Compound & Space group & Method & Result \\
\hline
tetragonal O$_{12}$PuTa$_{4}$ & I4/mmm & DFT (r2SCAN) & net magnetic moment μ 0.00 μB per atom \\
cubic BiMgPd$_{2}$ & Fm$\bar{3}$m & DFT (r2SCAN) & Fermi-level DOS including spin-orbit effects 0.35 per eV per atom \\
tetragonal Br$_{7}$Cs$_{2}$I & I4/mmm & r2SCAN+rVV10 & mean net atomic charge of Cs from Bader analysis 0.90 e; mean net atomic charge of I from Bader analysis 0.78 e; mean net atomic charge of Br from Bader analysis -0.37 e \\
monoclinic AlBaO$_{5}$Ta & C2/c & DFT (r2SCAN) & calculated hydrostatic deformation potential of the lowest direct gap (dE/d ln V) -3.47 eV; inverse volume compressibility 131 GPa \\
monoclinic F$_{3}$FeFr & C2/m & hybrid DFT (HSE06) & maximum absolute local magnetic moment on Fe (atomic-sphere integration) 3.51 μ_B \\
monoclinic AgBr$_{3}$Ra & C2/m & r2SCAN+rVV10 & electron DOS effective mass 0.32 m₀; N$_{c}$ at 300 K 4.5e+18 cm^-3; energy difference between the first and second conduction bands 1.19 eV; hole effective mass 1.3 m₀; effective hole mass for density of states calculations 1.6 m₀; valence-band effective DOS at 300 K 4.9e+19 cm^-3 \\
tetragonal AgTi$_{2}$Zn$_{3}$ & P4/mmm & DFT (r2SCAN) & shortest Ag–Zn distance 2.77 angstrom; shortest Ti–Zn distance 2.79 angstrom \\
monoclinic lithium indium phosphate & P2$_{1}$/c & DFT (r2SCAN) & electron effective mass 0.57 m₀ \\
tetragonal CuFe$_{2}$NNi & P4/mmm & DFT (r2SCAN) & interband ε$_{2}$ at 3 eV 12; interband ε$_{2}$ at 5 eV 9.2 \\
tetragonal Al$_{4}$Ba$_{2}$SiZn$_{3}$ & P$\bar{4}$m2 & DFT (r2SCAN) & σ$_{abs}$/V for a small spherical nanoparticle in water at λ = 400–700 nm 13 μm²/μm³; σ$_{abs}$/V for a small spherical nanoparticle in water at λ = 700–1350 nm 6.1 μm²/μm³ \\
monoclinic BaBi$_{2}$PdRh & P2$_{1}$/m & r2SCAN+rVV10 & colour parameter L* 71; CIE 1976 a* coordinate 4; yellowness (b*) 15; CIE 1976 a,b chroma 16 \\
tetragonal CaCs$_{2}$O$_{12}$P$_{4}$ & I$\bar{4}$ & DFT (r2SCAN) & ΔE(VB1–VB2) 0.00 eV \\
orthorhombic F$_{4}$NiSr & Cmcm & r2SCAN+U & calculated direct band gap 5.30 eV \\
monoclinic AgBr$_{5}$HgK & C2/c & r2SCAN+rVV10 & atomic volume 32.3 A^3/atom \\
rhombohedral La$_{6}$RhRu & R$\bar{3}$ & DFT (r2SCAN) & interband ε$_{2}$ at 3 eV 12; interband ε$_{2}$ at 5 eV 4.8 \\
Cs3Sr2PaTe6 & C2/m & r2SCAN+rVV10 & calculated E$_{gap}$ 1.51 eV \\
rhombohedral F$_{8}$Fr$_{6}$Pb & R$\bar{3}$ & DFT (r2SCAN) & mean net atomic charge of Fr from Bader analysis 0.90 e; mean net atomic charge of Pb from Bader analysis 1.53 e; mean net atomic charge of F from Bader analysis -0.87 e \\
Hf2Nb4C3As3 & C2/c & DFT (r2SCAN) & calculated E$_{gap}$ with SO coupling 0.00 eV \\
GdLuAs2 & R-3m & hybrid DFT (HSE06) & calculated E$_{gap}$ 0.00 eV \\
LaNiAl4 & Pmma & DFT (r2SCAN) & average interband ε₂ between 800 and 2500 nm 37 \\
BaIrSi & Cmce & DFT (r2SCAN) & average interband ε₂ between 800 and 2500 nm 22 \\
Fe2PdO5 & C2/c & r2SCAN+U & max. atomic-sphere spin moment m$_{s}$ 3.82 μ_B; energy of the lowest competing magnetic order relative to the lowest altermagnetic order -6.8 meV per magnetic atom \\
monoclinic CaHKO$_{4}$Si & P2$_{1}$ & r2SCAN shifted to the HSE06 gap & 589 nm refractive index along an indicatrix axis inclined at 21° to a 1.62; refractive index at 589 nm for light polarized along b 1.63; principal refractive index at 589 nm (axis inclined 50° to c) 1.64 \\
monoclinic Pd$_{4}$Se$_{2}$Te$_{3}$ & C2/m & DFT (r2SCAN) & bare Drude plasma energy 3.84 eV; smallest principal Drude plasma energy ħω_p 2.64 eV; lowest-energy plasmon 18.23 eV; −ε$_{1}$/ε$_{2}$ at 633 nm 0.92; solar absorptivity of the opaque material 28 %; VLT (10 nm film) 27 % \\